Simulation summary

According to r2SCAN+rVV10, a single Cr adatom on Al(110) (remark: the adatom is metastable, as it's lower once it enters or rearranges the surface) has a distance to the nearest Al atom (at its lowest site) of 2.61 Å, a height above the clean surface's outermost atom (at its lowest site) of 1.21 Å, a Bader charge (at its lowest site) of -0.05 e and a magnitude of its Hirshfeld spin moment (at its lowest site) of 4.10 μB.